Simulation summary

Within r2SCAN+D3(BJ), Sn₄GeS₄Se₆ (Cm, no. 8) is found to have a harmonic average of the effective mass of holes over crystal directions of 0.511 m₀.